Calculated properties

We ran r2SCAN on Be₂C₂Nb (space group P6₃/mmc, #194) and found that its shear modulus is 204 GPa and its Young's modulus is 481 GPa. We ran r2SCAN+U on Bi17W3O33 (space group P1) and found that its density is 9.01 g/cm³ and its energy above competing phases is 53 meV/atom. We ran r2SCAN on Be₃Se₂Te (space group Cc, #9) and found that its electronic permittivity by r2SCAN is 6.09. When Au₅In₃La₃Rh (space group P3m1, #156) is calculated with r2SCAN, the calculated band gap is 0.00 eV. We ran r2SCAN on BeAl2SiP4 (space group I-4) (temperature: 300) and found that its lattice thermal conductivity along c at 300 K by the Boltzmann equation in r2SCAN is 76.53 W/(m K). When CoNiPt(21̄1̄1) surface (space group P3₁12, #151) is calculated with r2SCAN, the work function is 5.04 eV. When Ta5VRe4 (space group P4/mmm) is calculated with PBEsol, the net magnetic moment is 0.00 μB/atom. We ran r2SCAN on plutonium trioxide (space group C2/c, #15) and found that its largest atomic moment is 1.79 μB, its magnetisation is 0.35 T and its lead of parallel spins over the best other order is 13 meV per magnetic atom.